Computed values

compound	space group	case	method	energy relative to the unstrained cell [meV/atom]	mean in-plane stress, positive in tension [GPa]
Br4 Na2 Zn1	Cmmm	+1% biaxial strain in the (001) plane	r2SCAN	0.423	0.339